Calculations on ZrSi2C3 (Imm2) with DFT (PBEsol) yield a bulk modulus of 186 GPa.
With PET-OMat-S (machine-learned potential), we obtain for HfCaN2 (P4/nmm) a bulk modulus of 116 GPa.
With SevenNet-l3i5+D3(BJ) (machine-learned potential), we obtain for Mg4ZnS5 (R3m) a bulk modulus of 63 GPa.
Calculations on PtZn3 (Pmm2) with PET-OMAD-S (machine-learned potential) yield a bulk modulus of 144 GPa.
With DFT (PBEsol), we obtain for Al4IrCuTa4 (Amm2) a bulk modulus of 180 GPa.
With rVV10, we obtain for NbW3S8 (C2/m) a bulk modulus of 50 GPa.
Calculations on Zr4ZnSiC2 (P-6m2) with DFT (PBEsol) yield a bulk modulus of 136 GPa.
Calculations on Cu3AuMg2 (R-3m) with DFT (PBEsol) yield a bulk modulus of 110 GPa.